DFT (r2SCAN) gives ScMgAuZn in F-43m a CIELAB lightness of 72, a CIE a* of 10, a b* value of 10 and a CIELAB chroma C* of 14. DFT (r2SCAN) gives lanthanum tantalate in P2/c a m_e* at 33° from c of 1.2 m0, an electron effective mass along [010] of 2.3 m0 and a conduction-band effective mass 33° off the bc-plane normal of 2.7 m0.